Calculations on Ru(CO)5 on RuAl(100) with Al termination and an Ru precoverage of 22.3 per nm² (1.61 nm² cell) with rev-vdW-DF2 (remark: this method missed its lab check on clean surfaces; the program warned about an electronic state; an adsorbed state may be short-lived; it may split as it lands; the search may have missed a lower arrangement of the layer) yield an adsorption energy, with more negative values meaning stronger binding of -5.87 eV and a change in adsorbate binding energy from the clean surface (positive = weakened, negative = strengthened) of -3.69 eV.
With r2SCAN+rVV10//rev-vdW-DF2, we obtain for AlH(CH3)Cl adsorbed on Al/Cu-terminated η2-CuAl(001) (axes b < c < a) (remark: the same calculation in rev-vdW-DF2 missed its lab check) an adsorption energy, with more negative values meaning stronger binding of -2.27 eV and a formation energy w.r.t. Al(s) + CH4(g) + HCl(g) + H2(g) of -2.22 eV.
With RPBE//rev-vdW-DF2, we obtain for CoH(PF3)4 on CoSi2(111) with Si termination and an Co precoverage of 6.1 per nm² (1.49 nm² cell) (remark: the same calculation in rev-vdW-DF2 missed its lab check on clean surfaces; an adsorbed state may be short-lived) an adsorption energy, with more negative values meaning stronger binding of 0.35 eV.
Calculations on AlCl3/Al3Ti(110) (Al termination, N(CH3)2 precoverage 3.6 nm⁻²) (1.4 nm² cell) with RPBE//rev-vdW-DF2 (remark: the same calculation in rev-vdW-DF2 missed its lab check on clean surfaces) yield an adsorption energy, with more negative values meaning stronger binding of -0.02 eV and a change in adsorbate binding energy from the clean surface (positive = weakened, negative = strengthened) of 1.20 eV.